[r²SCAN] TcZnBa2O6 (Fm-3m, no. 225): absorption cross section per unit volume of a small sphere in water from 400 to 700 nm = 6.1 μm²/μm³, absorption cross section per unit volume of a small sphere in water from 700 to 1350 nm = 0.27 μm²/μm³